Calculated properties

hybrid DFT (HSE06) gives MgCoMnO4 (space group P2/m) a largest absolute integrated magnetization in any Mn atomic sphere of 2.69 μB and a largest absolute integrated magnetization in any Co atomic sphere of 2.63 μB.
DFT (r2SCAN) predicts that La2NiPdP2 (space group P-6m2, no. 187) has a shortest Ni–P bond length of 2.40 Å, a shortest Pd–P bond length of 2.40 Å and a shortest La–Ni bond length of 3.11 Å.
DFT (r2SCAN) gives LaRuP2 (space group P21/m) a reflectance at a wavelength of 450 nm of 39 %, a reflectance at a wavelength of 550 nm of 44 %, a reflectance at a wavelength of 633 nm of 48 % and a reflectance at a wavelength of 650 nm of 48 %.
r²SCAN+rVV10 predicts that Ag2NbF8 (space group C2/m, no. 12) has a volume of 14.3 Å³/atom.